Computed values

TiSi (Pnma), V_Si–N complex
functional: r2SCAN+rVV10 on rescaled r2SCAN geometries
remark: not checked against measurements
log₁₀ cv for 50% N trapping at 100 °C (cv in vacancies per host atom): -36.7
log₁₀ cv for 50% N trapping at 400 °C (cv in vacancies per host atom): -20.4
log₁₀ cv for 50% N trapping at 800 °C (cv in vacancies per host atom): -12.8

TiAl3 (I4/mmm), N trapped at a vacancy of Ti
functional: PBEsol on rescaled r2SCAN geometries
remark: not checked against measurements
log₁₀ cv for 50% N trapping at 100 °C (cv in vacancies per host atom): -1.0
log₁₀ cv for 50% N trapping at 400 °C (cv in vacancies per host atom): -1.0
log₁₀ cv for 50% N trapping at 800 °C (cv in vacancies per host atom): -1.0

NiSi (Pnma), V_Si–N complex
functional: PBEsol on rescaled r2SCAN geometries
remark: not checked against measurements
log₁₀ cv for 50% N trapping at 100 °C (cv in vacancies per host atom): -11.3
log₁₀ cv for 50% N trapping at 400 °C (cv in vacancies per host atom): -6.5
log₁₀ cv for 50% N trapping at 800 °C (cv in vacancies per host atom): -4.3

Ni3Si (Pm-3m), V_Si–N complex
functional: r2SCAN meta-GGA
remark: not checked against measurements
log₁₀ cv for 50% N trapping at 100 °C (cv in vacancies per host atom): -17.1
log₁₀ cv for 50% N trapping at 400 °C (cv in vacancies per host atom): -10.2
log₁₀ cv for 50% N trapping at 800 °C (cv in vacancies per host atom): -7.0

RhSi (Pnma), N trapped at a vacancy of Rh
functional: r2SCAN meta-GGA
remark: not checked against measurements
log₁₀ cv for 50% N trapping at 100 °C (cv in vacancies per host atom): -29.7
log₁₀ cv for 50% N trapping at 400 °C (cv in vacancies per host atom): -16.6
log₁₀ cv for 50% N trapping at 800 °C (cv in vacancies per host atom): -10.6